When ZnAu2SnS4 (I-4) is calculated with r2SCAN+rVV10, the magnetic moment is 0.00 μB/atom. We ran r²SCAN on the (041) face of vanadium rhenium nitride (VReN3) (Cmcm) and found that its surface energy is 1.50 J/m2. When GaP2O2N3 (Pbam) is calculated with r²SCAN, the formation energy is -1.11 eV/atom. When beta-YbBO3 is calculated with HSE, the theoretical band gap is 4.53 eV. When the Ca-Ga compound Ca3Ga2 (P4_2/mnm) is calculated with r²SCAN, the volume is 27.1 Å³/atom. When Ta2Nb2WRe3 (Pn-3m) is calculated with r²SCAN, the theoretical band gap is 0.00 eV. We ran r²SCAN on Y11ThTa3TcO28 (P1) and found that its bulk modulus is 149 GPa. When Chevrel-phase MgMo3Se4(100) surface (P-1) is calculated with r²SCAN, the adsorption energy of whole H2 in r2SCAN is -0.30 eV. When 2H-YCuO2(10-10) surface is calculated with r²SCAN, the semilocal ionisation energy is 5.06 eV and the semilocal electron affinity is 2.10 eV. When magnesium nickel iron oxide (Mg6NiFeO8) (P4/mmm) is calculated with r2SCAN+U, the density is 4.29 g/cm³ and the energy above competing phases is 16 meV/atom. When silver beryllium gold oxide (AgBe4Au7O16) (C2/m) is calculated with r2SCAN+rVV10, the magnetic moment is 0.00 μB/atom. We ran r²SCAN on the (211) face of strontium zirconium oxide (Sr6ZrO8) (Fm-3m) (remark: on (211), C next to Sr, H to O and Sr) and found that its barrier to splitting gaseous CH4 in r2SCAN is 0.03 eV, its barrier to splitting adsorbed CH4 in r2SCAN is 0.29 eV and its transition-state energy for splitting CH4 in r2SCAN is 0.03 eV.